Calculated properties

Formula; Space group; Functional; Result
cubic AgF₆Se; Fm3̄m, no. 225; r2SCAN; "nearest neighbours (Se–F) 1.86 Å; nearest neighbours (Ag–F) 2.28 Å"
Hf8Fe2Pt; C2/m; r2SCAN; "nearest neighbours (Hf–Fe) 2.35 Å; nearest neighbours (Hf–Pt) 2.80 Å"
monoclinic B₄Fe₃Mn; Pm, no. 6; r2SCAN; "nearest neighbours (B–B) 1.78 Å; nearest neighbours (Fe–B) 2.15 Å; nearest neighbours (Mn–B) 2.16 Å"
monoclinic CoCu₂O₆Se; C2/c, no. 15; r²SCAN+U; "nearest neighbours (Se–O) 1.70 Å; nearest neighbours (Cu–O) 1.94 Å; nearest neighbours (Co–O) 2.03 Å"
tetragonal NaPPtS₄; I4/mcm, no. 140; r2SCAN; "nearest neighbours (P–S) 2.06 Å; nearest neighbours (Pt–S) 2.33 Å; nearest neighbours (Na–S) 3.11 Å"
tetragonal AgLa₂NV; P4/mmm, no. 123; r2SCAN; "nearest neighbours (V–N) 1.94 Å; nearest neighbours (La–N) 2.67 Å; nearest neighbours (La–Ag) 3.30 Å"
Co6Be5Si; Cmmm; r2SCAN; "nearest neighbours (Co–Be) 2.22 Å; nearest neighbours (Co–Si) 2.27 Å"
BaCu5In; I-4m2; r2SCAN; "nearest neighbours (Cu–Cu) 2.46 Å; nearest neighbours (Cu–In) 2.67 Å; nearest neighbours (Ba–Cu) 3.01 Å"
orthorhombic La₄S₂SbTe; Imma, no. 74; r²SCAN+rVV10; "nearest neighbours (La–S) 2.95 Å; nearest neighbours (La–Sb) 3.20 Å; nearest neighbours (La–Te) 3.24 Å"
trigonal AgBZr; P3̄m1, no. 164; r2SCAN; "nearest neighbours (B–B) 1.84 Å; nearest neighbours (Zr–B) 2.50 Å; nearest neighbours (Ag–Ag) 2.87 Å"
monoclinic C₉H₆OS; Pc, no. 7; r²SCAN+rVV10; "nearest neighbours (C–H) 1.08 Å; nearest neighbours (C–O) 1.23 Å; nearest neighbours (C–C) 1.36 Å; nearest neighbours (C–S) 1.74 Å"
orthorhombic FFeLiNaO₄P; Pnma, no. 62; r²SCAN+U; "nearest neighbours (P–O) 1.51 Å; nearest neighbours (Li–F) 1.82 Å; nearest neighbours (Li–O) 1.98 Å; nearest neighbours (Fe–O) 2.04 Å; nearest neighbours (Na–O) 2.24 Å"
orthorhombic Al₂Au₁₀Ca; Fmmm, no. 69; r2SCAN; "nearest neighbours (Au–Al) 2.65 Å; nearest neighbours (Au–Au) 2.79 Å; nearest neighbours (Ca–Au) 3.01 Å"
monoclinic CS₅Y₅; C2/m, no. 12; r2SCAN; "nearest neighbours (Y–C) 2.52 Å; nearest neighbours (Y–S) 2.66 Å"
rhombohedral InS₂Te; R3̄m, no. 166; r²SCAN+rVV10; "nearest neighbours (In–S) 2.61 Å; nearest neighbours (Te–S) 2.62 Å"
triclinic C₁₂H₁₈CdN₁₀O₁₀P₂; P1̄, no. 2; r²SCAN+rVV10; "nearest neighbours (P–O) 1.50 Å; nearest neighbours (Cd–O) 2.29 Å"